Simulation summary

With rev-vdW-DF2, we obtain for Lu_Y (15-fold site) in Y5Sn3 (P63/mcm) (1 out of 20) a density of states within about 0.4 eV of the Fermi energy of 0.681 states/eV per atom.
With r2SCAN+SOC, we obtain for a neutral Ti-on-Nb antisite in HfNb2Ti3C6 (C2/m) (36-atom cell) a density of states within about 0.4 eV of the Fermi energy of 0.241 states/eV per atom.
With MGGAC, we obtain for Ir_Zn^0 in Y2Ir3Zn (R-3m) (supercell of 24 atoms) a density of states within about 0.4 eV of the Fermi energy of 0.628 states/eV per atom.
Calculations on Pt_Ni (site 2 of 4) in Sc3Ni7P4 (C2/m) (1 out of 14) with DFT (PBEsol) yield a density of states within about 0.4 eV of the Fermi energy of 0.586 states/eV per atom.
With DFT (PBEsol), we obtain for Mo_Nb^0 in TiNbMo6 (P4/mmm) (supercell of 32 atoms) a density of states within about 0.4 eV of the Fermi energy of 0.620 states/eV per atom.
With HSE06 hybrid DFT, we obtain for Cu_Pd^0 (next to 6 Cu and 6 Pd) in Pd5Cu4 (I4/mmm) (supercell of 27 atoms) a density of states within about 0.4 eV of the Fermi energy of 0.389 states/eV per atom.
Calculations on Ge_Si in Hf2Cr3Si (P63/mmc) (16.7% Ge-doped) with DFT (PBEsol) yield a density of states within about 0.4 eV of the Fermi energy of 0.895 states/eV per atom.
With HLE17, we obtain for Y_Hf^0 in YHfGe (P4/nmm) (supercell of 24 atoms) a density of states within about 0.4 eV of the Fermi energy of 0.825 states/eV per atom.